First-principles data

According to r2SCAN+rVV10, R-3m Pt2Te3(0001) on P-3m1 SnSe2(0001) (remark: this method failed a lab check: work of separation) has a W_sep of 0.34 J m-2. According to r2SCAN+rVV10, NdHg (111) [Pm-3m] with a Ru (0001) [P63/mmc] overlayer has a W_sep of 3.05 J m-2, a minimum interfacial distance of 2.51 Å and a ΔΦ (film relative to the substrate) of 2.50 eV.